First-principles data

1. amorphous SiO₂ with 4.1×10¹⁴ OH/cm², reaction O-H* + HfI4 → O-HfI3* + HI at a full inhibitor layer of (dimethylamino)trimethylsilane (bound by SiMe3(NMe2) + H* → SiC3H9* + C2H7N; 2.8 per nm²), 1.45 nm² slab cell, gas phase at 10 Pa: transition-state theory on rev-vdW-DF2//r2SCAN+rVV10 (remark: not checked against measurements; an unconfirmed saddle; one patch of a glass that a learned potential made; the slab has a lower form; with estimated vibrations) Arrhenius activation energy E_a with the adsorbed state as initial state, T = 250 °C 2.03 eV, common logarithm of the forward reaction rate coefficient (per second, from the adsorbed state) at 250 °C -6.6, log10 of the rate constant of the reverse reaction in s⁻¹ at 250 °C 9.4, log10 of the reaction probability at 250 °C -21.8
2. pristine Ru(0001), reaction Hf(NMe2)4 → C8H23HfN4* + H* (by C-H scission; Hf(NMe2)4 = tetrakis(dimethylamido)hafnium) at a full inhibitor layer of diethyl sulfide (bound by Et2S → C2H5S* + C2H5*; 2.5 per nm²), less one molecule per cell,, 1.57 nm² slab cell, gas phase at 10 Pa: transition-state theory on r2SCAN+rVV10 (remark: not checked against measurements; the inhibitors move aside, over an unknown barrier; with estimated vibrations) Arrhenius activation energy E_a with the adsorbed state as initial state, T = 250 °C 0.56 eV, log10(A / s⁻¹) for the reaction from the adsorbed state at 250 °C 8.6, common logarithm of the forward reaction rate coefficient (per second, from the adsorbed state) at 250 °C 3.2, log10 of the reaction probability at 250 °C -4.8